We ran LAK + Boltzmann transport with a constant relaxation time on L21 AlPd2Zr (r2SCAN-optimized geometry) (remark: the same calculation in r2SCAN missed its lab check on Hall coefficients for a constant mean free path; the lattice has imaginary phonons at 295 K in one or more functionals) and found that its weak-field ordinary Hall coefficient at 295 K is 0.323 ×10⁻¹⁰ m³/C.